DFT results

compound; space group; system; functional; remark; net magnetic moment [μB per atom]
tetragonal Ti5WMn4; P4/mmm; (110)-oriented surface, 8.4 Å film; DFT-PBEsol; -; 0.30
Ti2Cu3Al; Cmmm; (010) surface, 6.3 Å film; TASK; -; 0.39
VFe2Pt2; -; (001) film, about 8 Å thick ({110} on the underlying tetragonal axes); DFT-r2SCAN; doubtful; 0.89
cubic Fe3As; Pm-3m; (111)-oriented surface, 6.2 Å film; MS-B86bl; -; 1.94
CeHg3; P63/mmc; -; DFT-r2SCAN; -; 0.31
monoclinic Nb3Co4Ag; C2/m; -; DFT-PBEsol; -; 0.23
GdPt2In; P63/mmc; (10-10) surface, 7.9 Å film; DFT-HSE06; -; 1.84
hexagonal KCoCl3; P63/mmc; (10-10)-oriented surface, 11.8 Å film; SCAN+rVV10; -; 0.60
rhombohedral Ta2NbCo9; R-3m; (0001)-oriented surface, 18.5 Å film; HSEsol; -; 0.65
YNi2Ge; -; (10-10) surface slab, about 10 Å thick (on the ordered crystal's own axes), with Co for the outermost Ni; DFT-r2SCAN; -; 0.26
monoclinic MnPdTe4; C2/m; (010)-oriented surface, 4.0 Å film; HLE17; -; 0.76
rhombohedral BaVF6; R-3m; (11-20)-oriented surface, 11.1 Å film; DFT-HSE06; -; 0.12
tetragonal FeRhNi2; I4/mmm; -; DFT (LDA); -; 1.18
monoclinic NbVAs2Te2; C2/c; -; DFT-PBEsol; -; 0.20
Hf2TiIrO8; -; (010) surface slab, about 10 Å thick ({110} on the underlying tetragonal axes); DFT-r2SCAN; -; 0.08
MnFeAs; F-43m; (110) surface, 3.8 Å film; DFT-PBEsol; doubtful; 0.66
VPd5; Cmmm; -; r2SCAN+rVV10; -; 0.23
monoclinic Zn2VO4; C2/m; -; DFT-HSE06; -; 0.14
rhombohedral CrTi2ZrN4; R3m; (11-20)-oriented surface, 7.6 Å film; BLYP; -; 0.29
CsCrTe2; R-3m; (11-20) surface, 4.1 Å film; DFT-HSE06; -; 0.75
Ag2MnCr2S6; C2/m; (010) surface, 15.4 Å film; DFT-HSE06; -; 0.82
tetragonal TaTi2O6; P42/mnm; (001)-oriented surface, 4.5 Å film; DFT-PBEsol; -; 0.11
Fe5Ni; -; (010) surface slab, about 15 Å thick ({110} on the underlying cubic axes); DFT-r2SCAN; "not the ground state; doubtful: the result may owe much to the strain of another method's geometry"; 2.35
MnCo2Al; -; (110) film, about 10 Å thick; DFT-HSE06; doubtful: the cells may be in different spin or electronic states, so their differences needn't come from the stated change; 1.52